Simulation summary

| formula | space group | case | functional | remark | result |
|---|---|---|---|---|---|
| SrGaAlS4 | P4/nbm | Si_Ga | r2SCAN with HSE06 band edges | further charges may be stable | unpaired-electron count n_unp at a net charge of +1 0.00; unpaired-electron count n_unp at a net charge of 0 1 |
| Sn3F8 | P21/c | O on F's site, site 4e at 0.31 0.04 0.14 | r2SCAN+rVV10 with HSE06 band edges | - | unpaired-electron count n_unp at a net charge of +1 0.00; unpaired-electron count n_unp at a net charge of 0 1; unpaired-electron count n_unp at a net charge of -1 0.00 |
| lutetium orthotantalate | I41/a | Lu_i | r2SCAN with HSE06 band edges | - | unpaired-electron count n_unp at a net charge of +3 0.00; unpaired-electron count n_unp at a net charge of +2 1; unpaired-electron count n_unp at a net charge of +1 0.00; unpaired-electron count n_unp at a net charge of 0 1; unpaired-electron count n_unp at a net charge of -1 0.00 |
| niobium oxide trifluoride | Cmcm | Mo_Nb | r2SCAN+rVV10 with HSE06 band edges | further charges may be stable | unpaired-electron count n_unp at a net charge of +1 0.00; unpaired-electron count n_unp at a net charge of 0 1 |
| CdC4N2H4Cl2 | C2/m | v_N | r2SCAN+rVV10 with HSE06 band edges | - | unpaired-electron count n_unp at a net charge of 0 1; unpaired-electron count n_unp at a net charge of -1 0.00 |
| In2GeS4 | Pnma | As_Ge | r2SCAN with HSE06 band edges | - | unpaired-electron count n_unp at a net charge of +1 0.00; unpaired-electron count n_unp at a net charge of 0 1 |
| SrSnTeO6 | P312 | Al_Sn | r2SCAN with HSE06 band edges | further charges may be stable | unpaired-electron count n_unp at a net charge of 0 1; unpaired-electron count n_unp at a net charge of -1 0.00 |
| spinel zinc thioindate | - | In_i | r2SCAN with HSE06 band edges | further charges may be stable | unpaired-electron count n_unp at a net charge of +3 0.00; unpaired-electron count n_unp at a net charge of +2 1; unpaired-electron count n_unp at a net charge of +1 0.00; unpaired-electron count n_unp at a net charge of -1 0.00 |